Computed values

With rVV10, we obtain for Mo5S6Se4 (No. 8) a directional harmonic mean hole mass ⟨1/mh*⟩⁻¹ of 0.844 m_0.
Calculations on Sc2ZnGeN4 (I-4) with HSE06 hybrid DFT yield a wavenumber of the lowest-lying optical phonon at the Brillouin zone centre (negative if imaginary) of 181.4 cm^-1.
With TM, we obtain for Ba2Ir2Zn intermetallic (No. 71) a calculated energy gap of 0.00 eV.
Calculations on Mo2Ti2Se5Te3 (No. 156) with rVV10 yield a cell volume per atom of 24.1 Å³/atom.